Computed values

A sheet of Pt2SSe3 was studied in r2SCAN+rVV10 (remark: doubtful), where its E_vac − E_VBM equals 6.0 eV. Within HSE06, a sheet of HfSTe (remark: doubtful) is found to have an E_vac − E_VBM of 4.9 eV. A 2D sheet of MoTe2 was studied in LDA, where its E_vac − E_VBM equals 5.1 eV. Within PBEsol, a 2D sheet of GaS is found to have an E_vac − E_VBM of 6.3 eV. Within PBEsol, a 2D sheet of CdGeSe2 (remark: doubtful) is found to have an E_vac − E_VBM of 5.8 eV. A 2D sheet of GeSSb2Te3 (-1.6% uniaxial strain along a shortest lattice vector) was studied in r2SCAN (remark: doubtful), where its E_vac − E_VBM equals 4.4 eV. A 2D sheet of GeSe2Sn (+1% biaxial strain in its plane) was studied in PBEsol (remark: doubtful), where its E_vac − E_VBM equals 4.7 eV. Within RPBE, a sheet of In2Ga2SSe3 (remark: doubtful) is found to have an E_vac − E_VBM of 5.6 eV. Within rev-vdW-DF2, a sheet of CdSe is found to have an E_vac − E_VBM of 5.2 eV. A 2D sheet of GeSb2SeTe3 (+2% biaxial strain in its plane) was studied in HSE06@PBE (remark: doubtful), where its E_vac − E_VBM equals 4.9 eV. Within PBE, a 2D sheet of S2SeTeZr2 (+6% biaxial strain in its plane) (remark: doubtful) is found to have an E_vac − E_VBM of 5.6 eV. A 2D sheet of PSi (on the lattice of GeP) was studied in HSE06@PBE, where its E_vac − E_VBM equals 6.1 eV. A 2D sheet of Sb2Te3 was studied in LDA, where its E_vac − E_VBM equals 5.1 eV. A sheet of Hg3AsSe4I (+1% biaxial strain in its plane) was studied in LDA (remark: doubtful), where its E_vac − E_VBM equals 5.8 eV. A 2D sheet of S6Sn2Zr was studied in HSE06@PBE, where its E_vac − E_VBM equals 7.2 eV. A 2D sheet of SSeSn was studied in r2SCAN (remark: doubtful), where its E_vac − E_VBM equals 5.9 eV. A 2D sheet of GeSSe (on the lattice of SnSSe) was studied in PBEsol (remark: doubtful), where its E_vac − E_VBM equals 6.7 eV. A 2D sheet of AsBiSe2Te (-1% biaxial strain in its plane) was studied in LDA (remark: doubtful), where its E_vac − E_VBM equals 6.0 eV. Within PW91, a 2D sheet of AsN2Sb (+2.25% biaxial strain in its plane) is found to have an E_vac − E_VBM of 4.9 eV. Within PBE, a 2D sheet of InTe (+1% biaxial strain in its plane) is found to have an E_vac − E_VBM of 5.4 eV. Within PBE0@PBE, a sheet of Bi2P2SeTe2S3 (remark: doubtful) is found to have an E_vac − E_VBM of 6.1 eV. A 2D sheet of BrNSn2 (+0.8% uniaxial strain in its plane, at right angles to a shortest lattice vector) was studied in WC, where its E_vac − E_VBM equals 5.6 eV. A sheet of ZnWO4 was studied in LDA, where its E_vac − E_VBM equals 8.0 eV. A sheet of BiSb3Te6 was studied in PBE, where its E_vac − E_VBM equals 4.5 eV.